Computed values

loss of CO from Fe(C2H4)(CO)4 to give Fe(C2H4)(CO)3 in the gas phase; ωB97M-V//ωB97X-D3(BJ) (remark: not checked against measurements; the double hybrid and the other functionals disagree; a ground state's spin is unsure); dissociation energy at 0 K 1.26 eV
gas-phase dissociation ZrMe(OMe) → Zr(OMe) + CH3; CCSD(T)//ωB97X-D3(BJ) (remark: not checked against measurements; a ground state's spin is unsure); dissociation energy at 0 K 2.61 eV
loss of CO from GaBr3(CO) to give GaBr3 in the gas phase; ωB97M-V//ωB97X-D3(BJ) (remark: not checked against measurements); dissociation energy at 0 K 0.24 eV
gas-phase dissociation CoCp(CO) → Co(CO) + Cp; CCSD(T)//ωB97X-D3(BJ) (remark: not checked against measurements; some of this molecule's thresholds have a large triples correction); dissociation energy at 0 K 4.19 eV
vapor-phase elimination of atomic O from Nb(O)H2 to give NbH2; ωB97M-V//ωB97X-D3(BJ) (remark: not checked against measurements); dissociation energy at 0 K 7.65 eV
the gas-phase dissociation CH2(SiH3)2 → SiH3CH2SiH2 + H, parent molecule: 1,3-disilapropane; ωB97M-V//ωB97X-D3(BJ) (remark: not checked against measurements); dissociation energy at 0 K 3.93 eV
loss of N2 from AuCl(N2) to give AuCl in the gas phase; B2GP-PLYP-D3(BJ)//ωB97X-D3(BJ) (remark: not checked against measurements); dissociation energy at 0 K 1.29 eV
the gas-phase dissociation Pt(PF3)4 → Pt(PF3)3 + PF3; PBE0-D3(BJ)//ωB97X-D3(BJ) (remark: not checked against measurements); dissociation energy at 0 K 1.36 eV
vapor-phase elimination of atomic O from SnOBr to give SnBr; PBE0-D3(BJ)//ωB97X-D3(BJ) (remark: not checked against measurements); dissociation energy at 0 K 3.33 eV
the gas-phase dissociation GeMe3(CH2Ph) → GeMe2(CH2Ph) + CH3; B2GP-PLYP-D3(BJ)//ωB97X-D3(BJ) (remark: not checked against measurements); dissociation energy at 0 K 3.37 eV
gas-phase dissociation C5F12 → n-C3F7 + C2F5, parent molecule: perfluoropentane; ωB97M-V//ωB97X-D3(BJ) (remark: not checked against measurements); dissociation energy at 0 K 3.71 eV
gas-phase dissociation 1-C4F8 → CF2CFCF2 + CF3, parent molecule: octafluoro-1-butene; B2GP-PLYP-D3(BJ)//ωB97X-D3(BJ) (remark: not checked against measurements); dissociation energy at 0 K 3.64 eV
the gas-phase dissociation SiH2MeCl → SiHMeCl + H; CCSD(T)//ωB97X-D3(BJ) (remark: not checked against measurements); dissociation energy at 0 K 3.95 eV
loss of PH3 from NbCl5(PH3) to give NbCl5 in the gas phase; B2GP-PLYP-D3(BJ)//ωB97X-D3(BJ) (remark: not checked against measurements); dissociation energy at 0 K 0.70 eV
vapor-phase elimination of atomic F from CF3CHF to give CF3CH, parent molecule: 1,2,2,2-tetrafluoroethyl radical; ωB97M-V//ωB97X-D3(BJ) (remark: not checked against measurements); dissociation energy at 0 K 5.22 eV
gas-phase dissociation LaH(vinyl)2 → La(vinyl)2 + H; r2SCAN-D4//ωB97X-D3(BJ) (remark: not checked against measurements); dissociation energy at 0 K 2.85 eV
vapor-phase elimination of atomic O from RuO(OH) to give Ru(OH); B2GP-PLYP-D3(BJ)//ωB97X-D3(BJ) (remark: not checked against measurements; a ground state's spin is unsure); dissociation energy at 0 K 5.54 eV
gas-phase dissociation Si(OMe)3(OtBu) → Si(OMe)3 + OtBu; B2GP-PLYP-D3(BJ)//ωB97X-D3(BJ) (remark: not checked against measurements); dissociation energy at 0 K 5.44 eV
the gas-phase dissociation WOI → WO + I; r2SCAN-D4//ωB97X-D3(BJ) (remark: not checked against measurements; a ground state's spin is unsure); dissociation energy at 0 K 3.57 eV
Al(PH3) → Al + PH3 (gas phase); CCSD(T)//ωB97X-D3(BJ) (remark: not checked against measurements); dissociation energy at 0 K 0.26 eV
gas-phase dissociation Hdmamp → (CH3)2NCHC(CH3)2OH + H, parent molecule: 1-dimethylamino-2-methyl-2-propanol; ωB97M-V//ωB97X-D3(BJ) (remark: not checked against measurements); dissociation energy at 0 K 3.89 eV
loss of CO from RuBr2(CO) to give RuBr2 in the gas phase; PBE0-D3(BJ)//ωB97X-D3(BJ) (remark: not checked against measurements); dissociation energy at 0 K 1.54 eV
vapor-phase elimination of atomic F from C2F5CH2OH to give CF3CFCH2OH, parent molecule: 2,2,3,3,3-pentafluoro-1-propanol; ωB97M-V//ωB97X-D3(BJ) (remark: not checked against measurements); dissociation energy at 0 K 5.07 eV
the gas-phase dissociation Ru(PhEt)(C4H6) → Ru(C4H6) + PhEt, PhEt: ethylbenzene, ligand: butadiene; B2GP-PLYP-D3(BJ)//ωB97X-D3(BJ) (remark: not checked against measurements); dissociation energy at 0 K 3.56 eV